DFT results

compound & system & method & ρλ along the c-axis [10⁻¹⁶ Ω m²] \\
\hline
AlB2-type ZrB$_2$ & external pressure of 2.5 GPa & DFT-PBEsol & 24.14 \\